Simulation summary

Within r2SCAN, an isolated 0.8 nm thick (0001) slab of MoP (P-6m2) (thickness 5 atomic layers, two Mo-terminated surfaces, plus an ordered top-side O adlayer, areal density 5.5 at./nm²) (remark: this method missed its lab check on elements' work functions) is found to have an average work function of the top and bottom surfaces of 4.55 eV.
Within HSE06 on r²SCAN geometries, an O atom (bonded to 1 In, 1 Ga and 1 Zn; 3.66 Å from the defect) at an O vacancy (charge 0; the missing O was bonded to 1 Ga and 2 Zn; nearest metals Ga at 1.4 Å, Zn at 1.8 Å, Ga at 2.9 Å, Zn at 3.1 Å and Ga at 3.8 Å) in amorphous InGaZnO4 with a low mass density of 5.53 g cm⁻³ (remark: such values missed their lab check; a learned potential made the glass) is found to have a ¹⁷O quadrupole coupling C_Q (eQV_zz/h) of 4.21 MHz.
Within HSE06, polar orthorhombic ZrO2 (space group 29) with cation-site Sb at 12.5% and compensating O vacancies on 3.12% of the O sublattice (fully relaxed, one Zr28Sb4O62 special quasirandom structure (SQS), single-domain, x_1 along the long axis and x_3 along P, with P referenced to fluorite) (remark: not checked against measurements) is found to have a stiffness matrix element C11 of 222 GPa, a stiffness matrix element C22 of 304 GPa, a stiffness matrix element C33 of 295 GPa, a stiffness matrix element C23 of 89 GPa, a stiffness matrix element C13 of 69 GPa and a stiffness matrix element C12 of 103 GPa.
further Si atom added to Rh(111) with an existing Si coverage of 9.9 atoms nm⁻² (surface cell area 1.01 nm²) was studied in optB88-vdW//rev-vdW-DF2 (remark: the same calculation in rev-vdW-DF2 missed its lab check on clean surfaces), where its formation energy with SiH4(g) and H2(g) as reference states equals -0.45 eV and its weakening of adsorption relative to the clean surface (positive if weaker) equals 0.92 eV.